r2SCAN molecular dynamics predicts that one impact of a neutral 15 eV Ar atom on reconstructed, unterminated β-Si₃N₄(0001) slab (incidence angle 0° from the normal, aimed 0.1 Å from the highest Si, line passing an Si (0.6 Å below the top) at 0.10 Å and an N (at the top) at 1.66 Å, 0 K, depths below the host's topmost atom, negative if above) (remark: one trajectory, not a mean) has a kinetic energy of the slab (at 1.3 fs) of 0.00 eV, a kinetic energy of the slab (at 8.9 fs) of 0.00 eV, a kinetic energy of the slab (at 16.6 fs) of 0.01 eV, a kinetic energy of the slab (at 24.8 fs) of 0.28 eV, a kinetic energy of the slab (at 30.9 fs) of 2.22 eV and a kinetic energy of the slab (at 47.2 fs) of 6.49 eV.

harmonic transition-state theory on RPBE//rev-vdW-DF2 predicts that the CHC(CF₃)O + O → CC(CF₃)O + OH reaction with all species adsorbed on Rh(100) has a log10 of the forward rate constant in s⁻¹ (200 °C, per site at unit coverages) of 4.5, a log10 of the forward rate constant in s⁻¹ (300 °C, per site at unit coverages) of 5.9, a log10 of the forward rate constant in s⁻¹ (400 °C, per site at unit coverages) of 6.9 and a log10 of the backward rate constant in s⁻¹ (300 °C, per site at unit coverages) of 5.3.

harmonic transition-state theory on RPBE//rev-vdW-DF2 predicts that the reaction Ru(cymene)(chd)* → Ru(cyclo[C(CH(CH2)(CH3))CHCHC(CH3)CHCH])(chd)* + H* on Ru(10-15) precovered with 0.6 cymene per nm² (1.69 nm² cell, chd: 1,3-cyclohexadiene, cymene: p-cymene) (remark: the search may have missed a lower arrangement of the layer; may be too fast, as any rise to the separated fragments isn't counted) has a log10 of the reaction probability per collision from the gas (300 °C, if the layer doesn't block it) of -4.2.

harmonic transition-state theory on optB88-vdW//rev-vdW-DF2 predicts that the reaction MoCl4* + SiH3* → MoCl3* + SiH3Cl* on Mo/Si-terminated tetragonal MoSi2(110) (remark: the same calculation in rev-vdW-DF2 missed its lab check on barriers) has a log10 of the forward rate constant in s⁻¹ (200 °C, per site at unit coverages) of 5.1, a log10 of the forward rate constant in s⁻¹ (300 °C, per site at unit coverages) of 6.6, a log10 of the forward rate constant in s⁻¹ (400 °C, per site at unit coverages) of 7.6 and a log10 of the backward rate constant in s⁻¹ (300 °C, per site at unit coverages) of 10.0.